First-principles data

Calculations on a neutral vacancy on the S sublattice (V_S) (site 3 of 3) in AlCrLa₃S₇ (#173) (24 atoms per supercell) with WC yield a net spin moment of the cell of 8 μB and a largest spin moment on one atom of 3.490 μB.
With HSE06, we obtain for a neutral Zn vacancy (site 2 of 2) in BeZn3S2Se2 (Cmm2) (32-atom cell) (remark: doubtful) a net spin moment of the cell of 0.250 μB and a largest spin moment on one atom of 0.028 μB.
With HSE06, we obtain for a Sr dopant on a Ba site (Sr_Ba) in double perovskite ReCdBa₂O₆ (1 out of 8) a net spin moment of the cell of 4 μB and a largest spin moment on one atom of 0.785 μB.
With r²SCAN, we obtain for a Ta dopant on a Hf site (Ta_Hf) in HfGeO₄ (#15) (1 out of 4) a net spin moment of the cell of 1 μB and a largest spin moment on one atom of 0.743 μB.
With r²SCAN, we obtain for a Ru dopant on a Li site (Ru_Li) in FeLa₂LiO₆ (#148) (1 out of 4) (remark: not the ground state; doubtful) a net spin moment of the cell of 11 μB and a largest spin moment on one atom of 3.156 μB.
Calculations on a Cd dopant on a Ga site (Cd_Ga) (site 1 of 2) in Al₂Ga₃N₅ (#44) (1 out of 15) with PBEsol (remark: doubtful) yield a net spin moment of the cell of 0.393 μB and a largest spin moment on one atom of 0.085 μB.
With DD-r2SCANH, we obtain for a Rh dopant on a Hf site (Rh_Hf) in tetragonal HfSrO₃ (1 out of 6) a net spin moment of the cell of 1 μB.
Calculations on a neutral vacancy on the Cd sublattice (V_Cd) in GaCd₂LiS₄ (#121) (32 atoms per supercell) with LDA yield a net spin moment of the cell of 1.908 μB and a largest spin moment on one atom of 0.199 μB.
With r2SCAN+D3(BJ), we obtain for an In dopant on a Nb site (In_Nb) in double perovskite NbAlSr₂O₆ (1 out of 4) (remark: doubtful) a net spin moment of the cell of 1.984 μB.
With mTASK, we obtain for a Sb dopant on a Hf site (Sb_Hf) in Hf₂LaNaO₆ (#44) (1 out of 8) a net spin moment of the cell of 1.001 μB and a largest spin moment on one atom of 0.319 μB.
Calculations on a neutral vacancy on the F sublattice (V_F) (next to 1 Ca, 8 F, 2 La and 1 Na) in LaCaNaF₆ (#143) (27 atoms per supercell) with PBEsol yield a net spin moment of the cell of 1 μB and a largest spin moment on one atom of 0.085 μB.
Calculations on a neutral Zn vacancy in MgZnSeTe (R3m) (28-atom cell) with PBEsol (remark: doubtful) yield a net spin moment of the cell of 0.180 μB and a largest spin moment on one atom of 0.030 μB.